bare Cu(111) surface, reaction [C8H17S]* + Hf(NMe2)4 → NMe2* + [C8H17S]Hf(NMe2)3 (Hf(NMe2)4 = tetrakis(dimethylamido)hafnium) at a full inhibitor layer of 1-octanethiol (bound by OctSH → C8H17S* + ½ H2; 6.1 per nm²), less one molecule per cell,, surface cell area 1.48 nm², p = 10 Pa by transition-state theory on optB88-vdW//r²SCAN+rVV10 (remark: not checked against measurements; from a constrained structure, not a true saddle; with estimated vibrations) → log10 of the rate constant of the reaction from the adsorbed state in s⁻¹ (250 °C) -48.2
amorphous InGaZnO4 (cooled at 270 K/ps), In atom (bonded to 4 O; to 5 O without the defect; 1.77 Å from the defect) at an O vacancy holding one H (charge -1; as H on metal; the missing O was bonded to 1 In and 3 Zn; nearest metals In at 1.6 Å, In at 1.8 Å, Zn at 2.0 Å, Zn at 3.6 Å and In at 3.9 Å) by r²SCAN (remark: such values missed their lab check, which had only other elements; a learned potential made the glass; metals trap two of the electrons, and in HSE06 such forms are almost never as stable as charge +1; includes a lasting rearrangement of the glass) → quadrupole coupling C_Q of ¹¹⁵In -216 MHz, field-gradient asymmetry η 0.88
non-crystalline In-Zn oxide of metal composition In:Zn = 1:3, O atom (bonded to 3 In and 1 Zn; to 2 In and 1 Zn without the defect; 3.57 Å from the defect) at an O vacancy (charge +2; the missing O was bonded to 4 In; nearest metals In at 2.2 Å, In at 2.5 Å, In at 2.6 Å, In at 2.6 Å and Zn at 2.9 Å) by r²SCAN (remark: not checked against measurements; a learned potential made the glass; without the cell's charged background, about 0.2 eV higher per unit of positive charge; with the core hole its sign may differ) → initial-state O 1s binding-energy shift (relative to its element's mean in the defect-free film) -0.20 eV, initial-state O 1s binding-energy shift (relative to the same atom without the defect) 0.27 eV
Al(N(CH3)2)2I adsorbed on Al-terminated Al3Ta(110) by detailed balance with unit sticking on optB88-vdW//rev-vdW-DF2 (remark: the same calculation in rev-vdW-DF2 missed its lab check on binding energies) → log10 of the desorption rate constant in s⁻¹ (200 °C) -13.4, log10 of the desorption rate constant in s⁻¹ (300 °C) -7.6, log10 of the desorption rate constant in s⁻¹ (400 °C) -3.5
the reaction CH2CHCH* → CH2CHC* + H* on Rh(111) by rev-vdW-DF2 → C-H distance in the transition state (breaking bond) 1.57 Å, magnitude of the transition state's imaginary frequency (rigid slab) 770 cm-1, net Bader charge on the adsorbate in the transition state -0.32 e, zero-point correction to the forward barrier -0.14 eV
silicon (111) with a full monolayer of OH, one on each top-layer atom, etch step (*Si)3Si(OH) + HBr(g) → (*Si)3SiBr + H2O(g) (HBr replacing OH), cell area 1.15 nm² by HSE06-D3(BJ)//r²SCAN+rVV10 with a CCSD(T) cluster correction (remark: r2SCAN+rVV10 missed its lab check on barriers; a higher saddle may lie on the way; the saddle covers only a later part of the step; the saddle covers only part of the step) → reverse barrier (from the adsorbed products) 0.62 eV
cyclo[CH(SiI₃)CHCHCHCH] on Ni-terminated δ-Ni₂Si(100) (axes b < a < c) by optB88-vdW//rev-vdW-DF2 (remark: the same calculation in rev-vdW-DF2 missed its lab check on binding energies) → harmonic free energy of adsorption at 10 Pa (200 °C) -1.06 eV, harmonic free energy of adsorption at 10 Pa (300 °C) -0.74 eV, harmonic free energy of adsorption at 10 Pa (400 °C) -0.42 eV
the reaction Al(Me-amd)I* → AlI* + Me-amd* on Al/Rh-terminated RhAl(110), Me-amd: N,N'-dimethylacetamidinate by harmonic transition-state theory on RPBE//rev-vdW-DF2 (remark: a pose with a barely broken bond is lower; DFT didn't follow the whole path) → log10 of the forward rate constant in s⁻¹ (200 °C) -1.4, log10 of the forward rate constant in s⁻¹ (300 °C) 0.6, log10 of the forward rate constant in s⁻¹ (400 °C) 2.0
a free-standing (110) film of 10 cation layers cut from zinc blende (F-43m) AlN, indexed on a 4.4 × 4.4 × 4.4 Å cell, 2×2 cell, with 3 HF taken up on each face per 54 Å² cell by r²SCAN+rVV10 (remark: not checked against measurements; sensitive to the arrangement of H; the k-mesh can miss a band edge) → ionisation energy (mean of both faces) 7.02 eV, electron affinity (mean of both faces) 3.90 eV, calculated band gap (counting any surface states) 3.1 eV
CH₃N on the Ru/Si-terminated CsCl-type RuSi(110) surface by r²SCAN+rVV10//rev-vdW-DF2 (remark: the same calculation in rev-vdW-DF2 missed its lab check) → formation energy (against CH4(g), NH3(g) and H2(g)) 0.69 eV
Au3Cd in Pm-3m, r2SCAN structure by HSE06 + Boltzmann transport with a constant mean free path (remark: not checked against measurements) → transverse orbital magnetoresistance Δρ/ρ (averaged over three axes, with field times mean free path at 100 T nm) 2.3 %, transverse orbital magnetoresistance Δρ/ρ (averaged over three axes, with field times mean free path at 1000 T nm) 42 %, longitudinal orbital magnetoresistance Δρ/ρ (averaged over three axes, with field times mean free path at 100 T nm) 1.2 %, longitudinal orbital magnetoresistance Δρ/ρ (averaged over three axes, with field times mean free path at 1000 T nm) 17 %
Ir(C₂H₄)(ads) on Ir(211) by r²SCAN+rVV10//rev-vdW-DF2 (remark: the same calculation in rev-vdW-DF2 missed its lab check) → formation energy (against Ir(s), CH4(g) and H2(g)) 0.80 eV
substrate-free Hf₀.₅Zr₀.₅O₂ film 8 cation layers thick, cut parallel to the (100) plane of the tetragonal P42/nmc crystal, indexed on a 3.6 × 3.6 × 5.2 Å cell, Hf and Zr in alternate planes, in-plane lattice relaxed, with areas as cut, bare by one-shot HSE06 on r²SCAN+rVV10 orbitals and geometries (remark: not checked against measurements; the film left that phase as it relaxed, and what it became depends on the search) → excess energy per surface area (mean of both faces, relative to the crystal) 0.722 J/m², energy relative to the bulk monoclinic (P21/c) phase 334.4 meV per cation
interlayer of carbon (11.5 atoms/nm²) sandwiched between the Al-terminated and Al₂-terminated (110) surfaces of θ-phase CuAl₂, bottom-to-top order, close-packed directions parallel by GGA-PBEsol (remark: the same calculation in r2SCAN missed its lab check; an idealized interface; the parted faces rebuild; a lower structure may exist) → work of separation (at the weakest cut) 2.56 J/m²
the gas-phase dissociative ionization e⁻ + WF3Cl3 → WF3Cl2 + Cl⁺ + 2 e⁻ by ωB97M-V//ωB97X-D3(BJ) (remark: not checked against measurements) → thermochemical threshold energy at 0 K 15.43 eV
[Zn(C₃H₂O₄)(H₂O)₄] in water, octahedral, singlet, ligand bound by 2 carboxyl O; ligand, in any protonation state: malonate by ωB97M-V/SMD//B3LYP-D4 with no outer waters → HOMO energy -9.762 eV, LUMO energy (may be a diffuse state) 0.474 eV, continuum solvation energy -287.4 kJ/mol, dipole moment 21.01 D
atomic O adlayer on Si-terminated TaSi₂(101̄2), supercell area of 1.53 nm² by optB88-vdW//rev-vdW-DF2 (remark: not checked against measurements) → mean formation energy per adsorbate (0.7 per nm², against O2(g)) -4.04 eV, mean formation energy per adsorbate (2.0 per nm², against O2(g)) -4.02 eV
gaseous SiMe2(SiH3)⁺, singlet, cation of: dimethyl(silyl)silicon by ωB97X-D3(BJ) → Hirshfeld charge on the central Si atom 0.59 e, Hirshfeld charge on each methyl ligand 0.09 e, Hirshfeld charge on the silyl ligand 0.23 e
silicon carbide in F4̄3m, γ-line for a rigid shift of 1/2[11̄0] on the (111) plane, shuffle-set slip, in-plane biaxial strain of −2% (negative = compressive) by r²SCAN (remark: not checked against measurements) → unstable stacking fault energy (relaxed only along the normal) 4093 mJ/m², fraction of the slip at the energy's maximum (relaxed only along the normal) 0.5, greatest restoring stress (relaxed only along the normal) 44.11 GPa
isolated neutral F–Sc diatomic system, lowest electronic state found, interaction energy divided by the bare nuclear Coulomb repulsion by scalar-relativistic r²SCAN (remark: not checked against measurements) → screening function (0.4 Å apart) 0.127, screening function (0.45 Å apart) 0.106, screening function (0.5 Å apart) 0.0867, screening function (0.6 Å apart) 0.0558, screening function (0.7 Å apart) 0.0359, screening function (0.8 Å apart) 0.0235
the gas-phase dissociation TiH3Cl⁺ (rearranged) → TiH2Cl + H⁺ by ωB97M-V//ωB97X-D3(BJ) (remark: not checked against measurements) → dissociation energy at 0 K 7.94 eV
gas-phase OH⁺ formation via e⁻ + ReO(OH) → ReO + OH⁺ + 2e⁻ by CCSD(T)//ωB97X-D3(BJ) (remark: not checked against measurements; some of this molecule's thresholds have a large triples correction; a ground state's spin is unsure; lacks the spin-orbit correction) → thermochemical threshold energy at 0 K 17.89 eV
amorphous Si₂₈B₆P₄O₇₅ (BPSG, 3 B : 2 P : 14 Si), one CO2 molecule, at one cell's bottleneck, in a ring of 6 Si, 2 B and 8 O atoms, centred 2.46 Å from the nearest atom of the undisturbed glass, closest contact O to O 2.51 Å, at the transition state by r²SCAN+rVV10 (remark: the glass is a bond-switching model) → harmonic wavenumber of the guest with the glass held still (7th highest mode) 210 cm-1, harmonic wavenumber of the guest with the glass held still (8th highest mode) 150 cm-1
Se-substitutional C in freestanding ML GaSe by r²SCAN+rVV10 (remark: a lower bound, as the guest's own compounds aren't counted; not checked against measurements) → formation energy when neutral (Ga-rich, with C from graphite) 3.06 eV, formation energy when neutral (Se-rich, with C from graphite) 4.32 eV
N₂* → 2 N* on F-precovered Mo(110) (10.7 F/nm²), supercell area of 1.12 nm² by rev-vdW-DF2 (remark: not checked against measurements; the layer rearranges into a higher form than its reference, and a lower one may exist; the layer has a lower arrangement that the search missed) → reaction energy (each species adsorbed separately) -1.95 eV
near-interface C dangling bond backed by three Si, SiO₂ on the polar faces of 4H-SiC, model 2, 0.9 Å inside 4H-SiC from interface 2, SiO₂/4H-SiC on the (0001̄) C face by r²SCAN (remark: one site in one model; the same calculation in HSE06 failed its lab check) → transition level above valence band of 4H-SiC (0/-1) 1.32 eV
amorphous oxide with a metal composition of In:Ga:Zn = 1:1:4, H atom (neighbours Zn at 1.67 Å (which has 3 O), Zn at 1.71 Å (3 O); nearest O at 2.94 and 2.95 Å) at an O vacancy holding two H (charge 0; as two H on metals; the missing O was bonded to 1 Ga and 2 Zn; nearest metals Zn at 1.8 Å, Zn at 1.9 Å, Ga at 2.4 Å, Zn at 3.3 Å and Ga at 3.3 Å) by HSE06 on r²SCAN geometries (remark: such values missed their lab check, which had only other elements; a learned potential made the glass) → quadrupole coupling C_Q of ²H 0.061 MHz, field-gradient asymmetry η 0.42
gas-phase reaction SnCp2 + H2O → SnCp(OH) + CpH by transition-state theory on r²SCAN-D4//PBE0-D3(BJ) (remark: not checked against measurements; the barrier from the reactants' complex may be much higher) → log10 of the rate per molecule in s⁻¹ under 100 Pa of the co-reactant (200 °C) -0.1, log10 of the rate per molecule in s⁻¹ under 100 Pa of the co-reactant (300 °C) 0.4, log10 of the rate per molecule in s⁻¹ under 100 Pa of the co-reactant (400 °C) 0.8
amorphous In-Ga-Zn oxide (In:Ga:Zn = 5:1:6), O atom (bonded to 1 In and 3 Zn; 3.93 Å from the defect) at interstitial H (charge -1; as H on metal; nearest metals Zn at 1.7 Å, Zn at 1.8 Å, Zn at 2.7 Å, Zn at 3.1 Å and Zn at 3.2 Å) by r²SCAN (remark: not checked against measurements; a learned potential made the glass; usually not the lowest form at this charge; without the cell's charged background, about 0.2 eV higher per unit of positive charge; with the core hole its sign may differ) → initial-state O 1s binding-energy shift (relative to its element's mean in the defect-free film) 0.39 eV, initial-state O 1s binding-energy shift (relative to the same atom without the defect) -0.03 eV
monoclinic zirconia, Nb at the Zr position paired with C at the O position, charge -1, at a 4-fold site of O, C1 symmetry, local vibrational mode: the only one, mainly a stretch of Nb-C by r²SCAN (remark: its lab check passed, but had no case like this) → isotope shift of the harmonic wavenumber (¹³C in place of ¹²C at the defect's C) -27.9 cm-1
amorphous oxide with a metal composition of In:Ga:Zn = 3:1:2, In atom (neighbours O at 2.12, 2.16, 2.17, 2.22, 2.24 and 2.27 Å; nearest metal Zn at 3.23 Å; 4.0 Å from the defect) at interstitial H (charge 0; as H on metal; nearest metals Zn at 1.9 Å, In at 2.0 Å, Ga at 2.6 Å, In at 2.9 Å and Zn at 3.0 Å) by LAK on r²SCAN geometries (remark: a learned potential made the glass; the structure isn't a minimum in HSE06; this form is never the stable one in HSE06) → net s spin on the atom (in its PAW sphere) -0.002 electrons, net p spin on the atom (in its PAW sphere) -0.001 electrons, net d spin on the atom (in its PAW sphere) 0.000 electrons
stack of two oppositely oriented ZrSe₂ monolayers halfway between the AbC AcB and AbC BaC arrangements, biaxial strain ε = -4%, site order: bottom to top, uppercase = anion by r²SCAN+rVV10 (remark: not checked against measurements) → energy relative to AbC AcB stacking 12.15 meV per unit cell, interlayer spacing between the facing atomic planes 3.225 Å